DFT results

Crystal; Method; Remark; Result
crystalline Pt3Hf on top of a-HfO2, interfacial oxygen 7 nm⁻²; r²SCAN; "a learned potential made the glass; this method failed its lab check"; effective workfunction Φ_eff 5.313 eV
rhombohedral PdCoO2(0001)/tetragonal ScPO4(110) contact; r²SCAN+rVV10 with HSE06 band edges; this method failed a lab check: a barrier's change between two metals on one substrate; "n-SBH 2.83 eV; p-SBH 3.88 eV"
interface of GaSb with InxGa1−xAs (x = 0.625) on a (001) GaSb substrate; HSE06+SOC; -; "conduction band offset of In0.625Ga0.375As with respect to GaSb -0.842 eV; valence band offset of GaSb with respect to In0.625Ga0.375As 0.421 eV; calculated energy gap of GaSb 0.589 eV; calculated energy gap of In0.625Ga0.375As 0.168 eV"
cubic TiN(100)/tetragonal Ba4Sb2O(001) interface; r²SCAN+rVV10; this method failed a lab check: work of separation; separation work 0.58 J m-2
monoclinic TaAs2(20-1)/chalcopyrite MgGeAs2(110) interface; r²SCAN+rVV10; this method failed a lab check: work of separation; separation work 1.42 J m-2
cubic Ca(100)/chalcopyrite-type CuPN2(101) interface; r²SCAN+rVV10; -; "shortest nearest-neighbour distance across the interface 2.24 Å; interface dipole -1.85 eV"
Hf5Si3 on Ge(110); r²SCAN with HSE06 band edges; -; "n-SBH 0.47 eV; p-SBH 0.18 eV"
rhombohedral Ti8C5(01-12)/cubic GeTe(100) contact; r²SCAN+rVV10 with HSE06 band edges; this method failed a lab check: a barrier's change between two metals on one substrate; "n-SBH 0.32 eV; p-SBH -0.04 eV"